Computed values

Calculations on Al on the Si site paired with C on the Si site in α-quartz silica in P3$_{2}$21 (charge +1, spin 1, about C1 symmetry, nucleus: O with 1 Si at 1.61 Å and 1 Al at 1.69 Å, 3.37 Å from the atom with the most spin) with PBEsol on HSE06 geometries yield an isotropic ¹⁷O hyperfine coupling a of -4.71 MHz, an axial ¹⁷O hyperfine coupling b (A∥ = a + 2b) of -9.48 MHz, a quadrupole coupling eQVzz/h of ¹⁷O of -2.91 MHz and a net spin on the atom (in its Voronoi cell) of 0.132 electrons.
With r2SCAN with half a core hole, we obtain for an O atom (of a hydroxyl; neighbours Ga at 1.98 Å (which has 5 O), In at 2.20 Å (6 O), Zn at 2.30 Å (5 O); H at 0.969 Å; 0.97 Å from the defect) at interstitial H (charge +1; as a hydroxyl; nearest metals Zn at 2.5 Å, Ga at 2.5 Å, In at 2.6 Å, Zn at 2.6 Å and In at 2.9 Å) in InGaZnO$_{4}$ in the amorphous state (1 eV line broadening, absolute energy scale set by the measured peak of ZnO) (remark: not checked against measurements; a learned potential made the glass; includes a lasting rearrangement of the glass) a peak cross-section of the O K-edge absorption (1st of 2 peaks) of 1.11 Mb and a peak cross-section of the O K-edge absorption (2nd of 2 peaks) of 1.16 Mb.
With CCSD(T)//ωB97X-D3(BJ), we obtain for the dissociative attachment process e + GeCl$_{2}$(NH$_{2}$)$_{2}$ → Cl + GeCl(NH$_{2}$)$_{2}$⁻ in the gas phase (remark: not checked against measurements) a thermochemical threshold energy at 0 K of 1.68 eV.
With rev-vdW-DF2, we obtain for solid Zr(C12H17)(C7H7) (C12H17 has SMILES C=C[CH-]C1=CCC2CC1C2(C)C, C7H7 has SMILES C1=CC=C[CH-]C=C1) (molecular crystal, space group P212121, 4 formula units per primitive cell, an ordered model of a disordered crystal) a density of 1.477 g/cm³, a shortest lattice constant of 10.456 Å, a middle lattice constant of 10.861 Å and a longest lattice constant of 13.611 Å.